InGa$_{4}$As$_{3}$Sb$_{2}$ in R3m, rhombohedral by SevenNet-l3i5 (machine-learned potential) -> minimum optical phonon frequency ω$_{min}$ at the Γ point (imaginary modes negative) 32.15 cm^-1
CaRhGe$_{3}$ in I4mm, tetragonal by DFT (r2SCAN) -> room-temperature resistivity 31.8 μΩ-cm
ordered AlP$_{0.5}$Sb$_{0.5}$ in R3m, rhombohedral, pressure: 4 GPa by DFT (r2SCAN) -> volume 23.5 A^3/atom
Mg3ZnO4 in P-6m2 by PET-OMat-S (machine-learned potential) -> volume 11.5 A^3/atom
Mg$_{2}$HgZn$_{5}$Se$_{8}$ in P3m1, trigonal, under uniaxial strain of +1.5% in the [11-20] direction by hybrid DFT (HSE06) -> calculated E$_{gap}$ 1.48 eV
CsSnH$_{2}$Br in Cm, monoclinic by DFT (LDA) -> effective mass of electrons 0.43 mₑ
TiNbMoCu in F-43m, cubic, (001)-plane biaxial strain: -0.5% by DFT (r2SCAN) -> crystal density 8.056 g cm⁻³, avg. NN distance r$_{NN}$ 2.719 Å, min. Nb–1NN distance 2.719 Å, distance from Nb to its farthest first-shell neighbor 2.719 Å, (001) out-of-plane strain 0.704 %
LiCo$_{2}$GaS$_{4}$ in I-42m, tetragonal by DFT (r2SCAN) -> magnetization M 0.00 μB per atom
BaAu2SnS2Se2 in C2 by DFT (PBEsol) -> effective mass of electrons 0.39 mₑ
Cd$_{2}$Zn$_{2}$SeTe$_{3}$ in P3m1, trigonal by DFT (LDA) (remark: doubtful: it includes the strain energy of another functional's geometry) -> E$_{f}$ -0.36 eV per atom
Cd$_{4}$BeS$_{4}$Se in R3m, rhombohedral by DFT (r2SCAN) (remark: without LO-TO splitting) -> highest Γ-point phonon frequency 614 cm^-1
Mn$_{2}$HgSeTe$_{2}$ in Cm, monoclinic by DFT (PBEsol) (remark: not the ground state) -> electronic density of states near the Fermi level (within about 0.2 eV) 0.278 states/eV per atom, spin polarization P close to the Fermi level -41.71 %, largest local spin magnetic moment μ$_{spin}$ 4.298 μ_B